Sc3NiGa3Ge2(10-10) surface (space group P-62m), 5.7 Å thick film / LDA / D(E) averaged from about 0.2 eV below to about 0.2 eV above E_F: 0.393 states/eV per atom
LaScNi2Si2, (11-20) thin film, ca. 8 Å thick, in the ordered crystal's own setting / mBEEF / D(E) averaged from about 0.2 eV below to about 0.2 eV above E_F: 0.496 states/eV per atom
InGa4Al(100) surface (space group C2/m), 13.5 Å thick film / PBEsol (remark: doubtful) / D(E) averaged from about 0.2 eV below to about 0.2 eV above E_F: 0.375 states/eV per atom
NiTeS (space group P3m1), sheet, 1 layer / rVV10 / D(E) averaged from about 0.2 eV below to about 0.2 eV above E_F: 0.680 states/eV per atom
Ti3Cu(110) surface (space group P4/mmm), 8.1 Å thick film / HSE06 / D(E) averaged from about 0.2 eV below to about 0.2 eV above E_F: 0.942 states/eV per atom
TiSi(010) surface (space group Cmmm), 8.3 Å thick film / LDA / D(E) averaged from about 0.2 eV below to about 0.2 eV above E_F: 0.882 states/eV per atom
La2InGe (space group Amm2) / HSEsol / D(E) averaged from about 0.2 eV below to about 0.2 eV above E_F: 0.797 states/eV per atom / mean carrier speed at the Fermi energy: 2.846 10⁵ m/s
CrAl2, (001) thin film, thickness ~12 Å, In replacing the outermost Al atoms / r²SCAN / D(E) averaged from about 0.2 eV below to about 0.2 eV above E_F: 0.407 states/eV per atom / spin polarization P close to the Fermi level: 6.67 % / max. atomic spin moment m_s: 3.559 μ_B